First-principles data

| crystal | space group | case | theory | remark | result |
|---|---|---|---|---|---|
| AgCuPdIn intermetallic | F-43m, No. 216 | - | LDA | - | density of states N(E) averaged over approximately EF ± 0.2 eV 0.328 states/eV per atom; average electron speed at the Fermi level 11.11 10⁵ m/s |
| CoAg intermetallic | P-3m1, No. 164 | - | LAK | - | density of states N(E) averaged over approximately EF ± 0.2 eV 0.563 states/eV per atom; average electron speed at the Fermi level 5.040 10⁵ m/s; spin polarization around the Fermi energy -53.63 %; maximum site-projected spin moment 2.093 μB |
| KLaHfBiO6 | F-43m | on the lattice of KLaHfFeO6 | vdW-DF-C09 | doubtful | density of states N(E) averaged over approximately EF ± 0.2 eV 0.416 states/eV per atom |
| tungsten molybdenum nitride WMoN2 | Pmm2, No. 25 | shear strain of +3% between the [001] and [100] directions | r²SCAN | - | density of states N(E) averaged over approximately EF ± 0.2 eV 0.507 states/eV per atom |
| PtGe3Se2Te2 | C2/m, No. 12 | - | PBEsol | - | density of states N(E) averaged over approximately EF ± 0.2 eV 0.435 states/eV per atom |
| PdPtTe2Se2 | P2/m | - | LDA | - | density of states N(E) averaged over approximately EF ± 0.2 eV 0.415 states/eV per atom |
| SnGe | P-6m2 | +3% biaxial strain in the (11-20) plane, other dimensions held | LAK | - | density of states N(E) averaged over approximately EF ± 0.2 eV 0.014 states/eV per atom |
| hafnium titanium silicide HfTiSi2 | Pmc21, No. 26 | uniaxial strain ∥ [100]: +2.4%, transverse dimensions constant | optB88-vdW | - | density of states N(E) averaged over approximately EF ± 0.2 eV 0.270 states/eV per atom |
| YNbCoZn intermetallic | Amm2, No. 38 | - | revPBE | - | density of states N(E) averaged over approximately EF ± 0.2 eV 0.795 states/eV per atom; average electron speed at the Fermi level 2.690 10⁵ m/s |
| cobalt gold silicide CoAuSi4 | R-3m, No. 166 | (10-10) plane strained biaxially by -0.8% | vdW-DF | - | density of states N(E) averaged over approximately EF ± 0.2 eV 0.336 states/eV per atom |
| B2 NiTi | Pm-3m | - | LDA | - | density of states N(E) averaged over approximately EF ± 0.2 eV 1.348 states/eV per atom; average electron speed at the Fermi level 3.545 10⁵ m/s |
| cobalt nickel silicide CoNiSi4 | R-3m, No. 166 | uniaxial strain ε = -0.75% along [0001] | revTPSS | - | density of states N(E) averaged over approximately EF ± 0.2 eV 0.174 states/eV per atom |
| manganese telluride MnTe | P63/mmc, No. 194 | - | PW91 | doubtful | density of states N(E) averaged over approximately EF ± 0.2 eV 0.282 states/eV per atom |
| VNbCo6 | P4/mmm | - | PBE | - | density of states N(E) averaged over approximately EF ± 0.2 eV 0.855 states/eV per atom |
| MnP-type PtSi | - | uniaxial strain ε = +1% along [100] | PBEsol | - | density of states N(E) averaged over approximately EF ± 0.2 eV 0.237 states/eV per atom; strain energy per atom 0.984 meV per atom; axial stress under uniaxial loading (tensile positive) 2.056 GPa |
| FeCoPd intermetallic | P3m1, No. 156 | uniaxial strain ε = +2% along [0001] | RPBE | - | density of states N(E) averaged over approximately EF ± 0.2 eV 1.211 states/eV per atom; average electron speed at the Fermi level 2.417 10⁵ m/s; spin polarization around the Fermi energy -74.58 %; maximum site-projected spin moment 2.761 μB |
| fluorite-type SnO2 | - | - | PBEsol | - | density of states N(E) averaged over approximately EF ± 0.2 eV 0.018 states/eV per atom |
| RuRh intermetallic | P2/m, No. 10 | in the RuCo lattice | PBE | - | density of states N(E) averaged over approximately EF ± 0.2 eV 0.925 states/eV per atom |
| VNb2CN2 | P-3m1, No. 164 | - | SCAN | - | density of states N(E) averaged over approximately EF ± 0.2 eV 0.637 states/eV per atom; spin polarization around the Fermi energy 51.46 %; maximum site-projected spin moment 1.801 μB |
| YHf2Zr intermetallic | Pmm2, No. 25 | uniaxial strain ε = +2.4% along [001] | PBE | - | density of states N(E) averaged over approximately EF ± 0.2 eV 0.882 states/eV per atom; average electron speed at the Fermi level 2.752 10⁵ m/s; strain energy per atom 5.085 meV per atom; axial stress under uniaxial loading (tensile positive) 2.607 GPa |
| W2Ta intermetallic | Fmmm, No. 69 | - | PBEsol | - | density of states N(E) averaged over approximately EF ± 0.2 eV 0.439 states/eV per atom; average electron speed at the Fermi level 7.836 10⁵ m/s |
| TiW intermetallic | Cmmm, No. 65 | - | PW91 | - | density of states N(E) averaged over approximately EF ± 0.2 eV 1.411 states/eV per atom; average electron speed at the Fermi level 4.015 10⁵ m/s |
| tungsten zirconium carbide W2ZrC3 | P-3m1, No. 164 | - | LDA | - | density of states N(E) averaged over approximately EF ± 0.2 eV 0.462 states/eV per atom |
| SnGe7Si2 | R3m, No. 160 | - | GFN1-xTB (tight binding) | - | density of states N(E) averaged over approximately EF ± 0.2 eV 0.068 states/eV per atom; isotropic shear modulus μ (Hill approximation) 30.12 GPa; isotropic Young's modulus in the Voigt–Reuss–Hill (VRH) scheme 78.76 GPa; elastic stiffness constant C11 109.0 GPa; elastic stiffness constant C12 48.53 GPa; elastic stiffness constant C13 43.37 GPa |
| diamond-cubic Ge | Fd-3m, No. 227 | - | LDA (VWN) | doubtful | density of states N(E) averaged over approximately EF ± 0.2 eV 0.025 states/eV per atom |
| gold chloride AuCl | Fm-3m, No. 225 | - | MS2 | - | density of states N(E) averaged over approximately EF ± 0.2 eV 0.197 states/eV per atom; average electron speed at the Fermi level 3.248 10⁵ m/s |
| MnCoPt | P3m1 | - | LDA | - | density of states N(E) averaged over approximately EF ± 0.2 eV 1.516 states/eV per atom; average electron speed at the Fermi level 2.301 10⁵ m/s; spin polarization around the Fermi energy -14.61 %; maximum site-projected spin moment 2.921 μB |
| cobalt hafnium zirconium silicide Co4HfZrSi4 | Cmmm, No. 65 | - | LAK | - | density of states N(E) averaged over approximately EF ± 0.2 eV 0.409 states/eV per atom |
| PdNi3Sn2Si2 | Pm | -0.5% biaxial strain in the (001) plane | WC | - | density of states N(E) averaged over approximately EF ± 0.2 eV 0.470 states/eV per atom; strain energy per atom 0.430 meV per atom; ⟨σ∥⟩ (tension positive) -0.673 GPa |
| AlGaNSb | Pmm2, No. 25 | - | PBEsol | - | density of states N(E) averaged over approximately EF ± 0.2 eV 0.307 states/eV per atom; average electron speed at the Fermi level 7.613 10⁵ m/s |
| molybdenum tin telluride Mo3SnTe8 | - | 2D sheet, biaxial in-plane strain ε = +1.2% | LDA | - | density of states N(E) averaged over approximately EF ± 0.2 eV 0.486 states/eV per atom |
| Ag2Bi intermetallic | P6/mmm, No. 191 | - | LDA | doubtful | density of states N(E) averaged over approximately EF ± 0.2 eV 0.418 states/eV per atom |